First-principles data

| compound | space group | theory | average volume per atom [A^3/atom] |
|---|---|---|---|
| Sc2Al2C3 | R-3m | r2SCAN meta-GGA | 12.0 |